Simulation summary

FeO9P3Rb (R3)
functional: PBE+U
magnetic moment: 0.3 Bohr magnetons per atom

Al4GaInP6 (C222), -0.75% uniaxial strain along [010]
functional: HSE06@PBE
computed bandgap energy: 2.3 eV

CdZnTe2 (R3m), -1% biaxial strain in the (0001) plane
functional: GLLB-SC
directionally averaged hole effective mass (harmonic mean): 0.197 mₑ

AlSb (F-43m)
functional: mBJ
computed bandgap energy: 1.8 eV
experiment: band gap 1.62 eV (300 K)